DFT results

Li$_3$Co$_2$P$_3$O$_{11}$ (P1) was studied in r2SCAN+U, where its volumetric mass density equals 2.96 g/cm3. Within r2SCAN, Cs$_2$P$_4$O$_{11}$ (C2) is found to have a volumetric mass density of 3.12 g/cm3, an energy relative to competing phases of -11 meV atom⁻¹ and a cohesion energy of 5.04 eV atom⁻¹. As measured, K2MoO4 (C2/m) has a density of 3.105 g/cm³ (monoclinic, X-ray powder diffraction). K$_2$MoO$_4$ (potassium molybdate) (C2/m) was studied in PBE, where its volumetric mass density equals 2.95 g/cm3, its energy relative to competing phases equals -149 meV atom⁻¹ and its cohesion energy equals 5.08 eV atom⁻¹. PtNa$_2$O$_3$ (C2/c) was studied in PBE, where its volumetric mass density equals 6.93 g/cm3, its energy relative to competing phases equals 145 meV atom⁻¹ and its cohesion energy equals 3.86 eV atom⁻¹. BePd$_3$La (Pm-3m) was studied in PBE, where its volumetric mass density equals 8.69 g/cm3, its energy relative to competing phases equals 80 meV atom⁻¹, its cohesion energy equals 4.47 eV atom⁻¹ and its DOS at E$_F$ equals 0.85 per eV per atom. Within r2SCAN, Ti$_2$LiB$_5$C (Amm2) is found to have a volumetric mass density of 3.79 g/cm3, an energy relative to competing phases of 190 meV atom⁻¹, a cohesion energy of 6.20 eV atom⁻¹ and a DOS at E$_F$ of 0.19 per eV per atom. Sr2ZnN2 (I4/mmm) was studied in r2SCAN, where its volumetric mass density equals 4.70 g/cm3, its energy relative to competing phases equals -146 meV atom⁻¹ and its cohesion energy equals 3.65 eV atom⁻¹. PbNa$_2$I$_4$ (Cmmm) was studied in r2SCAN+rVV10, where its volumetric mass density equals 4.83 g/cm3, its energy relative to competing phases equals 2 meV atom⁻¹ and its cohesion energy equals 2.75 eV atom⁻¹.